Computed values

| formula | symmetry | system | method | remark | result |
|---|---|---|---|---|---|
| Al5W | P6322 | Al vacancy, site of multiplicity 6 and symmetry .2. | RPBE + dilute-defect thermodynamics with r2SCAN vibrations | the same calculation in r2SCAN missed its lab check on diffusion in compounds | lg cd at thermal equilibrium, 400 °C, stoichiometric material, cd per lattice site -8.8; log10 of the equilibrium defect site fraction (per lattice site) at 400 °C, 0.2 at.% Al excess -9.9; log10 of the equilibrium defect site fraction (per lattice site) at 400 °C, 0.2 at.% W excess -7.4 |
| RhSi | Pnma | silicon self-interstitial, interstitial void site, not a split interstitial, lowest-energy configuration found | RPBE + dilute-defect thermodynamics with r2SCAN vibrations | not checked against measurements | lg cd at thermal equilibrium, 400 °C, stoichiometric material, cd per lattice site -18.8; log10 of the equilibrium defect site fraction (per lattice site) at 400 °C, 0.2 at.% Rh excess -27.8; log10 of the equilibrium defect site fraction (per lattice site) at 400 °C, 0.2 at.% Si excess -11.1 |
| NiSi | Pnma | silicon monovacancy | RPBE + dilute-defect thermodynamics with r2SCAN vibrations | the same calculation in r2SCAN missed its lab check on diffusion in compounds | lg cd at thermal equilibrium, 400 °C, stoichiometric material, cd per lattice site -9.9; log10 of the equilibrium defect site fraction (per lattice site) at 400 °C, 0.2 at.% Ni excess -5.2; log10 of the equilibrium defect site fraction (per lattice site) at 400 °C, 0.2 at.% Si excess -15.2 |
| Mo3Si | Pm-3n | molybdenum self-interstitial, interstitial void site, not a split interstitial, lowest-energy configuration found | r2SCAN + dilute-defect thermodynamics with r2SCAN vibrations | not checked against measurements | lg cd at thermal equilibrium, 400 °C, stoichiometric material, cd per lattice site -53.0; log10 of the equilibrium defect site fraction (per lattice site) at 400 °C, 0.2 at.% Mo excess -50.5; log10 of the equilibrium defect site fraction (per lattice site) at 400 °C, 0.2 at.% Si excess -55.5 |
| PdSi | Pnma | palladium self-interstitial, interstitial void site, not a split interstitial, lowest-energy configuration found | r2SCAN + dilute-defect thermodynamics with r2SCAN vibrations | not checked against measurements | lg cd at thermal equilibrium, 400 °C, stoichiometric material, cd per lattice site -13.0; log10 of the equilibrium defect site fraction (per lattice site) at 400 °C, 0.2 at.% Pd excess -9.0; log10 of the equilibrium defect site fraction (per lattice site) at 400 °C, 0.2 at.% Si excess -16.4 |
| Zr2Si | I4/mcm | silicon monovacancy | PBEsol + dilute-defect thermodynamics with r2SCAN vibrations | the same calculation in r2SCAN missed its lab check on diffusion in compounds | lg cd at thermal equilibrium, 400 °C, stoichiometric material, cd per lattice site -17.4; log10 of the equilibrium defect site fraction (per lattice site) at 400 °C, 0.2 at.% Si excess -27.4; log10 of the equilibrium defect site fraction (per lattice site) at 400 °C, 0.2 at.% Zr excess -5.7 |
| AuAl | P21/m | Au on Al's site, site of multiplicity 2 and symmetry m, lowest such form found, cell with β = 92° | r2SCAN + dilute-defect thermodynamics with r2SCAN vibrations | not checked against measurements | lg cd at thermal equilibrium, 400 °C, stoichiometric material, cd per lattice site -7.7; log10 of the equilibrium defect site fraction (per lattice site) at 400 °C, 0.2 at.% Al excess -11.3; log10 of the equilibrium defect site fraction (per lattice site) at 400 °C, 0.2 at.% Au excess -3.0 |
| TiSi2 | Cmcm | silicon monovacancy, Wyckoff multiplicity 4, site symmetry m2m, lowest such form found | RPBE + dilute-defect thermodynamics with r2SCAN vibrations | the same calculation in r2SCAN missed its lab check on diffusion in compounds | lg cd at thermal equilibrium, 400 °C, stoichiometric material, cd per lattice site -5.9; log10 of the equilibrium defect site fraction (per lattice site) at 400 °C, 0.2 at.% Si excess -7.7; log10 of the equilibrium defect site fraction (per lattice site) at 400 °C, 0.2 at.% Ti excess -2.3 |